Computed values

[r²SCAN] TiZrGe2 [Cmmm, No. 65], at 5 GPa: density of states within about 0.2 eV of the Fermi energy = 0.399 states/eV per atom, average Fermi velocity = 3.871 10⁵ m/s
[PBEsol] La2Au4CdGe [R-3m, No. 166], +2.4% (10-10) biaxial strain (remark: doubtful: the k-mesh, or the interpolation on it, may be too coarse): density of states within about 0.2 eV of the Fermi energy = 0.471 states/eV per atom
[LDA] NbTaO4 [Cm, No. 8]: density of states within about 0.2 eV of the Fermi energy = 0.562 states/eV per atom
[PBE] CSi3 [P3m1, No. 156]: density of states within about 0.2 eV of the Fermi energy = 0.218 states/eV per atom, average Fermi velocity = 4.916 10⁵ m/s
[PBE] AgAl [P-6m2, No. 187], -1% (0001) biaxial strain: density of states within about 0.2 eV of the Fermi energy = 0.232 states/eV per atom, average Fermi velocity = 10.04 10⁵ m/s
[r²SCAN+D3(BJ)] Cu2NI [I-4m2, No. 119]: density of states within about 0.2 eV of the Fermi energy = 0.625 states/eV per atom, average Fermi velocity = 3.506 10⁵ m/s
[MS2] AgCu5Sn2 [Pm, No. 6], +1% (001) biaxial strain: density of states within about 0.2 eV of the Fermi energy = 0.265 states/eV per atom
[PBEsol] InBGe [P63/mmc, No. 194] (remark: doubtful: the k-mesh, or the interpolation on it, may be too coarse): density of states within about 0.2 eV of the Fermi energy = 0.292 states/eV per atom
[PBE] Ni4GeSi3 [R3, No. 146], ε_[1-100] = -1.2%, uniaxial: density of states within about 0.2 eV of the Fermi energy = 0.384 states/eV per atom, elastic strain energy = 0.665 meV per atom, uniaxial stress σ (positive in tension) = -1.701 GPa
[PBEsol+D3(BJ)] CsSb2 [Fd-3m, No. 227] (remark: doubtful): density of states within about 0.2 eV of the Fermi energy = 0.918 states/eV per atom
[LDA] AgCuSnSe3 [Cm], +0.75% uniaxial strain along [100]: density of states within about 0.2 eV of the Fermi energy = 0.095 states/eV per atom
[PBE] Co2NiSi6 [I4/mmm, No. 139], +1% (001) biaxial strain: density of states within about 0.2 eV of the Fermi energy = 0.248 states/eV per atom